Calculated properties

r2SCAN+rVV10 gives AuAsAt (space group P-1, triclinic) a mean Au Bader volume of 25.3 Å^3, a mean As Bader volume of 22.1 Å^3 and a mean At Bader volume of 46.3 Å^3. r2SCAN+rVV10 predicts that Y4CBi2 (space group I4/mmm, tetragonal) has an occupied Bi 6p band center relative to the Fermi level of -3.23 eV. r2SCAN meta-GGA gives Ni2IrSi (space group P4/mmm) an ε2 at 3 eV excluding the intraband (Drude) term of 16 and an ε2 at 5 eV excluding the intraband (Drude) term of 7.8. r2SCAN+SOC predicts that C17H13Cl2NO4 (space group P-1, triclinic) has a SOC-induced valence-band spin splitting of 0.00 meV, a valence-band spin-splitting coefficient α of 0.00 eV Å, a spin splitting of the conduction band of 0.00 meV and a spin-splitting parameter α of the conduction band of 0.00 eV Å. r2SCAN meta-GGA predicts that Ga2RuNi9 (space group P4/mmm, tetragonal) has a Bader partial charge averaged over Ni sites of -0.09 e, a Bader partial charge averaged over Ru sites of -0.03 e and a Bader partial charge averaged over Ga sites of 0.43 e. r2SCAN meta-GGA gives Al9Ni3La2 (space group C2/c, monoclinic) a mean La Bader volume of 21.6 Å^3, a mean Ni Bader volume of 22.9 Å^3 and a mean Al Bader volume of 13.7 Å^3. r2SCAN+U predicts that MnKRb2O4 (space group Imm2, orthorhombic) has a CBM effective mass of 5.90 m_e. r2SCAN meta-GGA gives Y3Mg4 (space group P63/m) a cell volume per atom of 27 Å³/atom. r2SCAN meta-GGA gives CsC2N7O6 (space group P-1, triclinic) a principal component of the electric field gradient at the cesium site of -3.70 ×10²¹ V/m², an asymmetry parameter of the electric field gradient at Cs of 0.90, a magnitude of the Cs quadrupole coupling constant of 0.307 MHz and a highest NQR transition frequency for Cs of 0.060 MHz. r2SCAN meta-GGA gives Ga4Mg7La3 (space group C2/m, monoclinic) a shear modulus of 33.8 GPa, a modulus of elasticity in tension of 83.0 GPa, a Poisson ratio (ν) of 0.23, a mass density of 4.30 g cm⁻³, a bulk modulus B of 50.1 GPa and an elastic anisotropy index Aᵁ of 1.3. r2SCAN meta-GGA gives Au3MgSc2 (space group P4/mmm, tetragonal) an ε2 at 3 eV excluding the intraband (Drude) term of 7.3 and an ε2 at 5 eV excluding the intraband (Drude) term of 5.8. r2SCAN meta-GGA predicts that NiS2 (space group Pnnm) has an n-type DOS effective mass of 3.5 m_e, an effective DOS Nc (T = 300 K) of 1.7e+20 cm⁻³, an E(next same-spin CB) − E(lowest CB) of 0.23 eV, a mh* of 0.57 m_e, a mh* (DOS) of 1.7 m_e and a valence band effective density of states Nv at room temperature of 5.5e+19 cm⁻³. r2SCAN+rVV10 shifted to the HSE06 gap predicts that C17H12BrNO (space group P-1, triclinic) has a refractive index n (λ → ∞) of 1.92, an ε∞ of 3.67, a refractive index at 589 nm of 2.01, a static electronic birefringence of 0.601, a birefringence (λ = 589 nm) of 0.734 and an Abbe number Vd of 12. r2SCAN meta-GGA predicts that Sn6Nb6Y (space group Immm, orthorhombic) has a density of states at the Fermi level with spin-orbit coupling of 0.24 per eV per atom. r2SCAN meta-GGA predicts that Ga7Ag2Pd2 (space group C2/m, monoclinic) has a stiffness matrix element C46 of -9.2 GPa. r2SCAN+rVV10 gives AgRbPS3 (space group C2/m, monoclinic) a Bader partial charge averaged over Rb sites of 0.83 e, a Bader partial charge averaged over Ag sites of 0.34 e, a Bader partial charge averaged over P sites of 1.32 e and a Bader partial charge averaged over S sites of -0.83 e. r2SCAN meta-GGA predicts that Pd6NbSb (space group P4/mmm, tetragonal) has an ε2 at 0.5 eV excluding the intraband (Drude) term of 36, an ε2 at 0.75 eV excluding the intraband (Drude) term of 43, an ε2 at 1 eV excluding the intraband (Drude) term of 54, an ε2 at 1.25 eV excluding the intraband (Drude) term of 46, an ε2 at 1.5 eV excluding the intraband (Drude) term of 34 and an ε2 at 2 eV excluding the intraband (Drude) term of 30. r2SCAN+U+rVV10 predicts that VCs2I2Br4 (space group I4/mmm, tetragonal) has a mh (∥ ab) of 1.8 m_e and a c-axis hole effective mass of 0.77 m_e. r2SCAN+rVV10 shifted to the HSE06 gap predicts that In2Mg2S5 (space group R3m, rhombohedral) has a refractive index n (λ → ∞) of 2.36, an ε∞ of 5.59, a refractive index at 589 nm of 2.61, a static electronic birefringence of 0.048, a birefringence (λ = 589 nm) of 0.125 and a photon energy hν at the 1 per micron onset of direct absorption of 2.24 eV. r2SCAN meta-GGA predicts that Co3Ho2Si5 (space group C2/c, monoclinic) has a partial DOS of Ho 5d states at EF per eV and Ho atom of 0.36, a partial DOS of Co 3d states at EF per eV and Co atom of 0.63 and a partial DOS of Si 3p states at EF per eV and Si atom of 0.17. r2SCAN+U gives Ni3NaO6 (space group C2/m, monoclinic) a ΔHf of -1.0 eV atom⁻¹. r2SCAN+U gives V4O3F9 (space group P1) a ratio of bulk to shear moduli (K/G) of 0.64, a longitudinal speed of sound of 5.01 km/s, a transverse sound velocity of 3.57 km/s, a mean sound velocity vm of 3.87 km/s, a Debye temperature of 495 K and an amorphous limit of the lattice thermal conductivity of 1.3 W m-1 K-1. r2SCAN meta-GGA gives Ba2InSn2 (space group C2/m) a L* value of 77, a CIELAB red-green coordinate a* of 0.00, a CIE 1976 b* coordinate of -2 and a C* (CIELAB color) of 2. r2SCAN meta-GGA predicts that Ba2Mg6Au3 (space group P-62m) has a ρλ along the worst axis of 24.5 ×10⁻¹⁶ Ω m².